Simulation summary

1. TiNbGa2 (Pmmm), -2.25% biaxial strain in the (001) plane, other dimensions held: DFT-LDA (remark: without LO-TO splitting) top zone-centre optical mode 299 cm-1
2. MoAl3 (I4/mmm): DFT (PBEsol) C44 96.89 GPa
3. ordered Ta0.125Nb0.875N (Pmm2): TPSS N(E) within ~0.4 eV of EF 0.191 states/eV per atom
4. WMoC2 (Pmm2): DFT (PBEsol) volume 10.2 Å3/atom